Simulation summary

Compound; Symmetry; System; Method; Result
cubic SnTiO3; Pm-3m; -; PBEsol; "ρ_calc 6.016 g/cm³; mean nearest-neighbor separation 2.111 Å; cell parameter a 3.898 Å; Sn-site bond length averaged over the 12 nearest neighbours 2.756 Å"
CaMn2Sb2; P-3m1; -; PET-OMat-S (machine-learned potential); lowest optical-branch frequency at the BZ center (negative for an imaginary mode) 47.87 1/cm
AlBN2; P3m1; -2.4% biaxial strain in the (0001) plane; LDA; theoretical minimum direct band gap 5.264 eV
rock-salt tin monophosphide; -; -; LDA; mean atomic volume 20.5 Å3/atom
aluminum tantalate (AlTaO4); P2/c; -; PBEsol; energy per atom referenced to the P-4m2 structure -190.6 meV/atom
ThPdSn; F-43m; -; r²SCAN; "cell parameter a 6.779 Å; ρ_calc 9.748 g/cm³; mean nearest-neighbor separation 2.935 Å"
HfTi3O8; P2/m; +2.4% biaxial strain in the (001) plane; PET-MAD-S 1.6 (machine-learned potential); mean atomic volume 11.1 Å3/atom
CoNi3GeSi3; Pm; at 6 GPa; PW91; N(E) within ~0.2 eV of EF 0.262 states/eV per atom